Calculated properties

TiRu2Ge (Fm-3m), (110) surface, 10.6 Å film | TASK | work function: 3.89 eV
ZrTi6Sn4 (R-3m), neutral Sn vacancy (10-fold site), 33-atom cell, from the pure elements | PET-OMat-S (machine-learned potential) | defect formation energy: 3.29 eV
AgCuHgGeS<sub>4</sub> (I-4) | HSE06 hybrid DFT | calculated largest gap near E<sub>F</sub>: 1.124 eV | calculated energy gap between occupied and unoccupied states: 1.124 eV
In<sub>2</sub>TiO<sub>3</sub>(100) slab (Pnma), 6.0 Å slab | r2SCAN meta-GGA | ionization potential: 4.69 eV
AgCuNiSn (Ama2), gold incorporated on the copper sublattice (AuCu), 1/8 substitution | vdW-DF-cx | mean density of states in a window of roughly ±0.4 eV centred on E<sub>F</sub>: 0.450 states/eV per atom
BaCaAg<sub>2</sub>Zn<sub>2</sub> (P-3m1) | DFT (PBEsol) | softest optical mode frequency at q = 0 (negative if unstable): 58.66 cm^-1
ZrNi2Si2 (I4/mmm), Ru substituting for Si, 1 in 10 | vdW-DF-C09 | mean density of states in a window of roughly ±0.4 eV centred on E<sub>F</sub>: 0.618 states/eV per atom
Co<sub>2</sub>V<sub>2</sub>O<sub>7</sub>(010) slab (C2/m), 4.2 Å slab | DFT (PBEsol) | work function: 5.47 eV
KCuS (Pnma), nickel incorporated on the copper sublattice (NiCu), 1/8 substitution | HSE06 hybrid DFT | ΔE<sub>sub</sub>: -0.05 eV
TiNb<sub>7</sub> (I4/mmm) | HSEsol | calculated energy band gap: 0.00 eV [expt.: Nb0.875Ti0.125 (alloy, Im-3m): band gap = 0 eV (a metal, no gap)]
Ba<sub>2</sub>AgCu(010) slab (P2<sub>1</sub>/m), 9.3 Å slab | HSE06 hybrid DFT (remark: doubtful: it includes the strain energy of another functional's geometry) | surface energy σ: 0.43 J m-2
TiSn4S8Se2 (C2/m), sheet, 2 layers | rev-vdW-DF2 | ionization potential: 6.20 eV
Sc<sub>2</sub>PtPd(110) slab (Fm-3m), 6.9 Å slab | r2SCAN+SOC | work function: 3.74 eV
Zr<sub>3</sub>Sn (Pm-3m) | PBEsol+SOC | mean density of states in a window of roughly ±0.4 eV centred on E<sub>F</sub>: 1.263 states/eV per atom
Zr<sub>2</sub>Ni<sub>4</sub>GaSb (P-3m1) | HSE06 hybrid DFT (remark: doubtful: it includes the strain energy of another functional's geometry) | enthalpy of formation: -0.65 eV/atom
D019 WIr3 (P63/mmc), Pt substituting for Ir, 1 in 18 | r2SCAN+SOC (remark: doubtful: it includes the strain energy of another functional's geometry) | ΔE<sub>sub</sub>: 0.45 eV